Calculated properties

formula & space group & theory & hole effective mass (harmonic mean over directions) [m₀] \\
\hline
AgAlSTe & I2_12_12_1, #24 & LDA & 0.506 \\